Q: What does r2SCAN molecular dynamics give for the recoil ejection of F from the surface of fluorinated monoclinic ZrO2(-111), with 18.0 F per nm² (kick along the outward normal to the F atom, which has 1 F-Zr bond to the surface and is outermost, 1.33 nm² cell at 0 K, one trajectory after a recoil of 7.175 eV)?
A: The magnetic moment within the F's atomic spheres (at 6.56 fs) is 0.00 μB, the magnetic moment within the F's atomic spheres (at 14.32 fs) is 0.00 μB, the magnetic moment within the F's atomic spheres (at 22.14 fs) is 0.00 μB, the magnetic moment within the F's atomic spheres (at 33.57 fs) is 0.00 μB, the magnetic moment within the F's atomic spheres (at 47.31 fs) is 0.40 μB and the magnetic moment within the F's atomic spheres (at 62.81 fs) is 0.49 μB.

Task: estimate the r2SCAN molecular dynamics result for the recoil ejection of F from the surface of bare amorphous InGaZnO4 plus 3.4 HF/nm² (T = 0 K, cell area A = 1.16 nm², E_recoil = 6.529 eV, outward and ⊥ surface, F bound to 1 surface In, height −0.90 Å relative to the topmost atom, single trajectory) (remark: the fragment may still share charge with the slab where its flight was stopped; a learned potential made the glass).
Answer: magnetic moment within the F's atomic spheres (at 6.73 fs) 0.00 μB, magnetic moment within the F's atomic spheres (at 14.03 fs) 0.00 μB, magnetic moment within the F's atomic spheres (at 20.78 fs) 0.00 μB, magnetic moment within the F's atomic spheres (at 29.66 fs) 0.00 μB, magnetic moment within the F's atomic spheres (at 40.16 fs) 0.29 μB and magnetic moment within the F's atomic spheres (at 50.66 fs) 0.36 μB